With HSE06, we obtain for O-site N with added H close to the a-Al$_2$O$_3$/a-InGa$_3$Zn$_2$O$_8$ interface (distance from interface 1 into the amorphous InGa$_3$Zn$_2$O$_8$: 2.5 Å) (remark: one site in one model; includes a wider rearrangement of the stack; not checked against measurements) an energy to release H to an interstitial site 5.5 Å into amorphous InGa$_3$Zn$_2$O$_8$, Fermi level at the CBM of amorphous InGa$_3$Zn$_2$O$_8$ of 0.64 eV.